First-principles data

| Compound | System | Theory | Remark | E<sub>seg</sub> relative to a substitutional site in bulk Rh (negative if bound) [eV] |
|---|---|---|---|---|
| Si impurity at the Σ9 (114)[1-10] symmetric tilt grain boundary in face-centered cubic Rh | substitutional for Rh in the GB plane, 1.23 nm² per solute | r²SCAN | this method missed its lab check | -0.27 |